DFT (r2SCAN) run on orthorhombic GdPtSn in Pnma finished: calculated band gap = 0.00 eV
DFT (r2SCAN) run on tetragonal MgZr₂Rh₂ in P4/mbm finished: imaginary dielectric function ε2 (interband only) at 3 eV = 16, imaginary dielectric function ε2 (interband only) at 5 eV = 11
DFT (r2SCAN) run on trigonal Mg₃RhAg₂ in P3̄m1 finished: average net Bader charge per Mg atom = 1.57 e, average net Bader charge per Rh atom = -1.99 e, average net Bader charge per Ag atom = -1.36 e
r²SCAN+rVV10 run on V3S2 in I4/mmm finished: electron occupation of the 3d subshell per vanadium atom = 3.9, band center ε_3d − EF of occupied V states = -2.16 eV, electron occupation of the 3p subshell per sulfur atom = 4.5, band center ε_3p − EF of occupied S states = -5.01 eV
DFT (r2SCAN) run on orthorhombic Ca₆Pd₅Sn in Immm finished: hyperbolic bandwidth = 0.00 eV, mean ε2 over 800–2500 nm (interband only, no Drude term) = 43
r²SCAN+U run on monoclinic Li₃Co₃CrO₈ in C2/m finished: DOS effective mass md* of the conduction band = 9.4 m0, effective density of states in the conduction band at room temperature = 7.3e+20 cm^-3, splitting between the lowest CB and the next like-spin CB = 1.78 eV, effective mass (holes) = 4.8 m0, hole density-of-states effective mass = 9.7 m0, Nv at room temperature = 7.6e+20 cm^-3
DFT (r2SCAN) run on GdRuRhGe2 in I-4m2 finished: magnetization = 0.95 T, DOS spin polarization at EF = -5 %
DFT (r2SCAN) run on tetragonal NiPt₆Cu in P4/mmm finished: mean atomic volume = 14.4 Å³/atom
DFT (r2SCAN) run on hexagonal Sc₃Zr₃RuTe₂ in P6̄2m finished: imaginary dielectric function ε2 (interband only) at 0.5 eV = 60, imaginary dielectric function ε2 (interband only) at 0.75 eV = 49, imaginary dielectric function ε2 (interband only) at 1 eV = 37, imaginary dielectric function ε2 (interband only) at 1.25 eV = 29, imaginary dielectric function ε2 (interband only) at 1.5 eV = 20, imaginary dielectric function ε2 (interband only) at 2 eV = 15
DFT (r2SCAN) run on orthorhombic Sc₃Au₄Zn₂ in Amm2 finished: Sc 3d partial density of states at the Fermi level per eV per Sc atom = 1.21, Au 5d partial density of states at the Fermi level per eV per Au atom = 0.062, Zn 3d partial density of states at the Fermi level per eV per Zn atom = 0.009
DFT (r2SCAN) run on monoclinic CsTl₂RhF₆ in P2₁/c finished: calculated smallest same-k valence-to-conduction gap with SOC = 2.31 eV
DFT (r2SCAN) run on tetragonal Ta₃V₂Ru in P4/mmm finished: imaginary dielectric function ε2 (interband only) at 0.5 eV = 68, imaginary dielectric function ε2 (interband only) at 0.75 eV = 48, imaginary dielectric function ε2 (interband only) at 1 eV = 27, imaginary dielectric function ε2 (interband only) at 1.25 eV = 28, imaginary dielectric function ε2 (interband only) at 1.5 eV = 29, imaginary dielectric function ε2 (interband only) at 2 eV = 24